{"formula": "P42/ncm AuI(001) on R-3m GeSb2Te4(0001)", "xc": "r²SCAN+rVV10 with HSE06 band edges", "valence offset (film less substrate) [eV]": -0.544, "conduction offset (film less substrate) [eV]": 1.33}